First-principles data

| Crystal | Space group | Functional | Result |
|---|---|---|---|
| Ga1 Li2 Pt1 | F-43m, No. 216 | r2SCAN | spectrally averaged (700–1350 nm) volume-normalised absorption of a small nanosphere in water 2.2 μm² per μm³; spectrally averaged (400–700 nm) volume-normalised absorption of a small nanosphere in water 34.0 μm² per μm³ |
| Ga2 In1 Lu1 O6 | P-1, No. 2 | r2SCAN | magnetic moment per atom 0.0 μB/atom |
| B1 La2 Si3 | Imm2, No. 44 | r2SCAN+rVV10 | heat of formation -0.6 eV atom⁻¹ |
| Cr4 N5 Ta1 | P-6m2, No. 187 | HSE06 | computed band gap Eg 0.5 eV |